When a regular As–As bond with an extra Cl near the interface of As-terminated In0.5Ga0.5As(001) capped by Al2O3 (interface 1 (Al2O3 on the upper As-terminated In0.5Ga0.5As(001) face), 1.2 Å into the In0.5Ga0.5As) is calculated with DFT (r2SCAN) (remark: one site in one model; shallow levels aren't counted; the passivant doesn't stay bonded at the defect; includes a wider rearrangement of the stack), the stable charge state q for E_F anywhere in the In0.5Ga0.5As band gap is -1 e.